r2SCAN run on Fe₂Ni₈Si (C2/m, #12) finished: principal component of the electric field gradient at the iron site = 1.36 ×10²¹ V/m², (V_xx − V_yy)/V_zz at the Fe site = 0.83, principal component of the electric field gradient at the silicon site = -0.45 ×10²¹ V/m², (V_xx − V_yy)/V_zz at the Si site = 0.34
r2SCAN run on Au₁₄ZnIn (P4/mmm, #123) finished: gold 5d occupation number per atom = 9.8, mean energy of the filled gold 5d states measured from the Fermi level = -4.49 eV, zinc 3d occupation number per atom = 10, mean energy of the filled zinc 3d states measured from the Fermi level = -7.83 eV, indium 5s occupation number per atom = 1.3, mean energy of the filled indium 5s states measured from the Fermi level = -6.60 eV
HSE06 run on K₃AgO₂ (Ibam, #72) finished: calculated E_g^dir = 3.11 eV, calculated band gap in the presence of spin-orbit coupling = 3.10 eV
r2SCAN+U shifted to the HSE06 gap run on Sr₂UAmO₆ (P2₁/c, #14) finished: lowest photon energy with direct absorption coefficient α_dir ≥ 1 μm⁻¹ = 3.02 eV, calculated excess of the optical onset over the energy gap = 0.13 eV, lowest photon energy with direct absorption coefficient α_dir ≥ 10 μm⁻¹ = 3.11 eV, α_dir(589 nm) = 0.00 per μm, η_max of an ideal 0.5 μm thick solar cell (direct transitions only) = 3.0 %
r2SCAN run on Ni₇Pt₃ (C2/m, #12) finished: Fermi-level density of states = 1.12 per eV per atom
r2SCAN+SOC run on Cs₂RbHg₂F₇ (I4/mmm, #139) finished: valence-band spin-splitting energy = 0.00 meV, α (VB spin splitting) = 0.00 eV Å, conduction-electron spin splitting = 0.00 meV, conduction band spin splitting parameter α_c = 0.00 eV Å
r2SCAN+U run on BaPbNiF6 (P3) finished: density of states effective mass for electrons = 6.0 m_e, conduction-band effective DOS at 300 K = 3.7e+20 cm⁻³, energy separation to the next conduction band of the same spin = 0.10 eV, energy offset to the CBM of the other spin channel = 0.30 eV, effective hole mass = 9.3 m_e, DOS effective mass m*_DOS (holes) = 8.2 m_e
r2SCAN+U+rVV10 run on K₃Mn₂Br₈ (R-3m, #166) finished: formation energy from the elements = -1.4 eV/atom